Computed values

HfSn(PO4)2 in P1, No. 1 by PBE => net magnetic moment μ 0.00 μB/atom